{"compound": "Y2RbCsO4", "space_group": "P-6m2", "method": "DFT-PBEsol", "volume [Å³ per atom]": 17.3}
{"compound": "nickel gallium sulfide", "space_group": "C2/m", "method": "rVV10", "largest spin moment on one atom [μB]": 1.201}